Calculated properties

We ran r2SCAN meta-GGA on an O atom (bonded to 2 In and 1 Ga; 2.75 Å from the defect) at an O vacancy holding one H (charge -1; as H on metal; the missing O was bonded to 2 Ga and 1 Zn; nearest metals Ga at 1.6 Å, Zn at 1.7 Å, Ga at 2.1 Å, Ga at 3.1 Å and Zn at 3.5 Å) in a-InGaZnO4 (cooling rate 3 K/ps) (remark: such values missed their lab check; a learned potential made the glass; it may ionize in a larger cell; metals trap two of the electrons, and in HSE06 such forms are almost never as stable as charge +1) and found that its quadrupole coupling C_Q of ¹⁷O is 5.72 MHz and its field-gradient asymmetry η is 0.46.